Computed values

hafnon (HfSiO<sub>4</sub>), P substituting for Si paired with B substituting for Si (PSi–BSi), charge -1, spin 1/2, about C1 symmetry, nucleus: O with 1 P at 1.68 Å and 2 Hf at 2.11 to 2.18 Å, 1.68 Å from the atom with the most spin
functional: r²SCAN on HSE06 geometries
remark: this charge is never the stable one; in a test radical the isotropic part was over 25% off the all-electron value
isotropic hyperfine parameter a for ¹⁷O: -154 MHz
anisotropic part b of the ¹⁷O hyperfine interaction (A∥ = a<sub>iso</sub> + 2b): -27.1 MHz

HfO<sub>2</sub> in Pca2<sub>1</sub>, Ti substituting for Hf paired with C substituting for O (TiHf–CO), charge -1, spin 1/2, on the O site with 3 Hf at a mean 2.10 Å, about C1 symmetry, nucleus: O with 3 Hf at 2.04 to 2.13 Å, 2.92 Å from the atom with the most spin
functional: PBEsol on HSE06 geometries
remark: this charge is never the stable one; the electron may be partly the host's own
isotropic hyperfine parameter a for ¹⁷O: -7.31 MHz
anisotropic part b of the ¹⁷O hyperfine interaction (A∥ = a<sub>iso</sub> + 2b): -2.66 MHz
¹⁷O nuclear quadrupole coupling e²Qq/h: 1.60 MHz
net spin within the atom's Voronoi cell: 0.017 electrons

alpha-Al2O3 in R-3c, Ge on Al's site next to Hf on Al's site, charge +1, spin 1/2, about C3 symmetry, nucleus: O with 1 Ge at 1.83 Å and 3 Al at 1.88 to 2.05 Å, 1.83 Å from the atom with the most spin, mean of 3 alike
functional: HSE
remark: this charge is never the stable one
isotropic hyperfine parameter a for ¹⁷O: -65.7 MHz
anisotropic part b of the ¹⁷O hyperfine interaction (A∥ = a<sub>iso</sub> + 2b): -11.0 MHz
¹⁷O nuclear quadrupole coupling e²Qq/h: -3.83 MHz
quadrupolar asymmetry parameter η<sub>Q</sub>: 0.77
net spin within the atom's Voronoi cell: 0.063 electrons
atomic s spin population ρ<sub>s</sub> (PAW sphere): 0.007 electrons

baddeleyite (ZrO<sub>2</sub>), Hg substituting for Zr (HgZr), charge -1, spin 1/2, about C1 symmetry, nucleus: O with 2 Zr at 2.08 to 2.11 Å and 1 Hg at 2.20 Å, with the most spin
functional: r²SCAN on HSE06 geometries
remark: this charge is never the stable one; in a test radical the isotropic part was over 25% off the all-electron value
isotropic hyperfine parameter a for ¹⁷O: -63.0 MHz
anisotropic part b of the ¹⁷O hyperfine interaction (A∥ = a<sub>iso</sub> + 2b): -51.6 MHz